First-principles data

| formula | space group | method | magnetic moment [μ_B/atom] |
|---|---|---|---|
| FeRbTeO6 | P312, trigonal | r²SCAN+U | 0.3 |